{"compound": "Ti6BSi2", "space_group": "P-62m", "method": "DFT-PBE", "density of states within about 0.4 eV of the Fermi energy [states/eV per atom]": 0.723}
{"compound": "ordered TiSnS2.5Te1.5", "space_group": "Pm", "method": "DFT (LDA)", "remark": "doubtful: the average over energy may be far from the value at the Fermi level itself, and can even change the other way", "density of states within about 0.4 eV of the Fermi energy [states/eV per atom]": 0.371}
{"compound": "TiTaSi4", "space_group": "Amm2", "system": "V_Si⁰ center (site 3 of 4), 30-site supercell", "method": "DFT-PBEsol", "density of states within about 0.4 eV of the Fermi energy [states/eV per atom]": 0.318}
{"compound": "Si2CGe", "space_group": "P3m1", "method": "DFT-PBEsol", "density of states within about 0.4 eV of the Fermi energy [states/eV per atom]": 0.183}
{"compound": "ReFeAs", "space_group": "P-62m", "method": "DFT-PBE", "density of states within about 0.4 eV of the Fermi energy [states/eV per atom]": 0.790, "degree of spin polarisation around EF [%]": 5.38, "highest spin moment of any atom [μB]": 0.367}
{"compound": "Hf2CN", "space_group": "C2/m", "method": "DFT-PBE", "density of states within about 0.4 eV of the Fermi energy [states/eV per atom]": 0.226}
{"compound": "TaSeS", "system": "isolated sheet", "method": "DFT-PBE", "remark": "doubtful", "density of states within about 0.4 eV of the Fermi energy [states/eV per atom]": 0.623}
{"compound": "TiAlO3", "space_group": "R-3", "method": "DFT-PBE", "density of states within about 0.4 eV of the Fermi energy [states/eV per atom]": 0.335, "degree of spin polarisation around EF [%]": 83.37, "highest spin moment of any atom [μB]": 0.651}
{"compound": "Nb5Ge3", "space_group": "Fmmm", "system": "V_Ge⁰ center (10-fold site), 32-site supercell", "method": "DFT (LDA)", "density of states within about 0.4 eV of the Fermi energy [states/eV per atom]": 0.483}
{"compound": "GeSi4C", "space_group": "P3m1", "method": "GFN1-xTB (tight binding)", "density of states within about 0.4 eV of the Fermi energy [states/eV per atom]": 0.095}
{"compound": "C40 niobium disilicide", "method": "DFT-PBEsol", "density of states within about 0.4 eV of the Fermi energy [states/eV per atom]": 0.328}
{"compound": "TaMoS2Se2", "space_group": "R3m", "system": "neutral Se vacancy (next to 3 Ta), 24-atom cell", "method": "r²SCAN+D3(BJ)", "density of states within about 0.4 eV of the Fermi energy [states/eV per atom]": 0.188}
{"compound": "ordered Ba0.5Ca0.5NbO3", "space_group": "P4/mmm", "method": "MS2", "density of states within about 0.4 eV of the Fermi energy [states/eV per atom]": 0.245}
{"compound": "cadmium tin phosphide", "space_group": "R3m", "system": "Bi_Sn center, substituted fraction x = 1/7", "method": "DFT (LDA)", "remark": "doubtful", "density of states within about 0.4 eV of the Fermi energy [states/eV per atom]": 0.200}
{"compound": "niobium diselenide", "system": "isolated sheet, in-plane strain εxx = εyy = -0.75%", "method": "GFN1-xTB (tight binding)", "density of states within about 0.4 eV of the Fermi energy [states/eV per atom]": 1.054}
{"compound": "Hf3S2Se2Te2", "system": "V_S⁰ center in a sheet, 27-site supercell", "method": "DFT (r2SCAN)", "density of states within about 0.4 eV of the Fermi energy [states/eV per atom]": 0.303}
{"compound": "ZrTiSi4", "space_group": "Amm2", "system": "neutral Ti vacancy, 30-atom cell", "method": "DFT (r2SCAN)", "density of states within about 0.4 eV of the Fermi energy [states/eV per atom]": 0.240}
{"compound": "ordered Ta0.5Nb0.5P", "space_group": "Cm", "system": "Ge_P center (site 1 of 6), dopant: Ge, 16.7%", "method": "DFT (r2SCAN)", "remark": "doubtful", "density of states within about 0.4 eV of the Fermi energy [states/eV per atom]": 0.332}
{"compound": "Ru4Co2CuNiAl4", "space_group": "C2/m", "method": "DFT (LDA)", "density of states within about 0.4 eV of the Fermi energy [states/eV per atom]": 0.994, "degree of spin polarisation around EF [%]": -12.18, "highest spin moment of any atom [μB]": 0.750}
{"compound": "CoSO", "space_group": "P3m1", "system": "V_S⁰ center, 27-site supercell", "method": "rev-vdW-DF2", "remark": "doubtful", "density of states within about 0.4 eV of the Fermi energy [states/eV per atom]": 0.881, "degree of spin polarisation around EF [%]": -12.88}
{"compound": "CoRuSi4", "space_group": "Pmmn", "method": "DFT-PBE", "density of states within about 0.4 eV of the Fermi energy [states/eV per atom]": 0.298}
{"compound": "MoRu2Al", "space_group": "Fm-3m", "method": "DFT (LDA)", "density of states within about 0.4 eV of the Fermi energy [states/eV per atom]": 0.760}
{"compound": "B2 CoAl", "space_group": "Pm-3m", "system": "Ru substituting for Co, 12.5% Ru", "method": "DFT-PBE", "remark": "doubtful: the average over energy may be far from the value at the Fermi level itself, and can even change the other way", "density of states within about 0.4 eV of the Fermi energy [states/eV per atom]": 0.413}
{"compound": "Ge6SiC", "space_group": "P3m1", "method": "GFN1-xTB (tight binding)", "density of states within about 0.4 eV of the Fermi energy [states/eV per atom]": 0.144}